Computed values

Co$_3$As (Cmcm)
functional: DFT (r2SCAN)
Bader partial charge averaged over Co sites: 0.18 e
Bader partial charge averaged over As sites: -0.53 e

Y$_6$Pt$_5$Ag (Immm)
functional: DFT (r2SCAN)
resistivity × MFP, worst axis: 13.9 ×10⁻¹⁶ Ω m²